Computed values

## NiTi6N7 (I4/mmm)
r²SCAN results
modulus of rigidity (G): 185 GPa
modulus of elasticity: 457 GPa

## orthorhombic Li2Si2O5·10H2O (#41)
r2SCAN+rVV10 results
modulus of rigidity (G): 31 GPa
modulus of elasticity: 75 GPa

## rhombohedral Fe3Ag4LiF14 (#166)
r²SCAN results
modulus of rigidity (G): 24 GPa
modulus of elasticity: 64 GPa

## tetragonal MnTiH (#129)
r²SCAN results
modulus of rigidity (G): 67 GPa
modulus of elasticity: 166 GPa

## Al2SiO5 (Cc)
r²SCAN results
modulus of rigidity (G): 160 GPa
modulus of elasticity: 396 GPa
measured: Al2SiO5 (sillimanite, Pnma): shear modulus 91.5 GPa (single crystal, 298 K, isotropic aggregate value), Young's modulus 235.9 GPa

## trigonal BeMn6Nb6Si3As2 (#150)
r²SCAN results
modulus of rigidity (G): 101 GPa
modulus of elasticity: 250 GPa

## tetragonal V4CaO9 (#85)
r2SCAN+U results
modulus of rigidity (G): 47 GPa
modulus of elasticity: 113 GPa

## triclinic W12Sc5Li3Si16 (#1)
GGA-PBEsol results
modulus of rigidity (G): 104 GPa
modulus of elasticity: 262 GPa